Computed values

Task: estimate the revPBE+SOC result for a neutral vacant S site (Va_S) in Hf2SSe2Te (P3m1, trigonal) (simulation box of 24 atoms) (remark: doubtful).
Answer: average DOS within approximately ±0.4 eV of the Fermi level 0.382 states/eV per atom

Q: What does optB88-vdW give for SnPtS2Te2 (P2/m)?
A: The average DOS within approximately ±0.4 eV of the Fermi level is 0.231 states/eV per atom, the shear modulus (VRH average) is 18.72 GPa, the Young's modulus E in the Hill approximation is 47.27 GPa and the ν (Hill average) is 0.263.

Q: What does PBE give for Sb replacing Ge (Sb_Ge) (site 1 of 2) in SnSi4C3Ge2 (R3m, rhombohedral) (sublattice concentration 1/8)?
A: The average DOS within approximately ±0.4 eV of the Fermi level is 0.158 states/eV per atom.

Q: What does revPBE give for Zr2Ta5C7 (P-1, triclinic)?
A: The average DOS within approximately ±0.4 eV of the Fermi level is 0.289 states/eV per atom.

Task: estimate the WC result for a neutral In vacancy in Pd5InAs (P4/mmm) (28-atom cell).
Answer: average DOS within approximately ±0.4 eV of the Fermi level 0.344 states/eV per atom

Q: What does PBE give for TaSi4C5 (P3m1, trigonal)?
A: The average DOS within approximately ±0.4 eV of the Fermi level is 0.214 states/eV per atom.

Task: estimate the PBE result for a neutral native Ti interstitial (Ti_i) in TiS2 (P-3m1, trigonal) (simulation box of 27 atoms).
Answer: average DOS within approximately ±0.4 eV of the Fermi level 0.394 states/eV per atom

Q: What does LDA give for Sb replacing Se (Sb_Se) (next to 3 V) in VTaSe4 (P-6m2, hexagonal) (biaxial ε_∥ = -0.8% on (0001), 6.25% Sb)?
A: The average DOS within approximately ±0.4 eV of the Fermi level is 0.701 states/eV per atom, the DOS spin polarization near E_F is -5.77 %, the net magnetic moment of the simulation cell (spin only) is 2.548 μ_B and the maximum spin magnetic moment on a single atom is 0.555 μ_B.

Task: estimate the PBE result for C replacing N (C_N) (site 1 of 6) in TiTaNb4N6 (P3m1, trigonal) (C doping level: 16.7%).
Answer: average DOS within approximately ±0.4 eV of the Fermi level 0.370 states/eV per atom

Task: estimate the WC result for LiNiZn2 (Fm-3m, cubic).
Answer: average DOS within approximately ±0.4 eV of the Fermi level 0.373 states/eV per atom

Q: What does LDA give for TiVO4 (Cmmm, orthorhombic)?
A: The average DOS within approximately ±0.4 eV of the Fermi level is 0.439 states/eV per atom, the DOS spin polarization near E_F is 83.27 % and the maximum spin magnetic moment on a single atom is 0.998 μ_B.

Task: estimate the r²SCAN result for Ta2TeSe2S (P3m1).
Answer: average DOS within approximately ±0.4 eV of the Fermi level 0.506 states/eV per atom

Task: estimate the r2SCAN+rVV10 result for PtBiSb (R3).
Answer: average DOS within approximately ±0.4 eV of the Fermi level 0.239 states/eV per atom

Q: What does SCAN give for β-CoAl (remark: doubtful)?
A: The average DOS within approximately ±0.4 eV of the Fermi level is 0.363 states/eV per atom.

Q: What does PBEsol give for Zn replacing Pt (Zn_Pt) in L12 NiPt3 (Zn doping level: 16.7%)?
A: The average DOS within approximately ±0.4 eV of the Fermi level is 1.070 states/eV per atom, the DOS spin polarization near E_F is -23.37 % and the maximum spin magnetic moment on a single atom is 0.622 μ_B.

Q: What does r²SCAN give for a neutral vacant Sr site (Va_Sr) in SrScIr4 (F-43m, cubic) (simulation box of 24 atoms)?
A: The average DOS within approximately ±0.4 eV of the Fermi level is 0.677 states/eV per atom.

Task: estimate the PBEsol result for a neutral C vacancy in YLuB4C4 (P4/m) (40-atom cell).
Answer: average DOS within approximately ±0.4 eV of the Fermi level 0.172 states/eV per atom

Q: What does PBEsol give for a neutral O vacancy in rutile VO2 (P42/mnm) (24-atom cell)?
A: The average DOS within approximately ±0.4 eV of the Fermi level is 0.570 states/eV per atom, the DOS spin polarization near E_F is 48.86 % and the maximum spin magnetic moment on a single atom is 1.326 μ_B.

Task: estimate the r²SCAN result for PtCo3Si4 (Amm2, orthorhombic).
Answer: average DOS within approximately ±0.4 eV of the Fermi level 0.329 states/eV per atom, DOS spin polarization near E_F -40.21 % and maximum spin magnetic moment on a single atom 0.802 μ_B

Task: estimate the PBE+D3(BJ) result for CdSn5O6 (Pmm2, orthorhombic).
Answer: average DOS within approximately ±0.4 eV of the Fermi level 0.128 states/eV per atom

Q: What does PBEsol give for a sheet of BiSbTa2Se8?
A: The average DOS within approximately ±0.4 eV of the Fermi level is 0.286 states/eV per atom and the mixing enthalpy ΔH_mix with respect to SbTaSe4 and BiTaSe4 in the same 2D structure is 0.307 meV/atom.

Task: estimate the r2SCAN+rVV10 result for HfZr4N5 (C2/m).
Answer: average DOS within approximately ±0.4 eV of the Fermi level 0.314 states/eV per atom

Q: What does PBEsol give for a neutral Sb-on-In antisite (Sb_In) in InBNSb (R3m, rhombohedral) (simulation box of 28 atoms)?
A: The average DOS within approximately ±0.4 eV of the Fermi level is 0.184 states/eV per atom.

Q: What does PBEsol give for Ru replacing Co (Ru_Co) (next to 12 Co) in FeCo3 (P4/mmm, tetragonal) (sublattice concentration 1/24)?
A: The average DOS within approximately ±0.4 eV of the Fermi level is 1.275 states/eV per atom, the DOS spin polarization near E_F is -27.91 %, the net magnetic moment of the simulation cell (spin only) is 54.59 μ_B and the maximum spin magnetic moment on a single atom is 2.477 μ_B.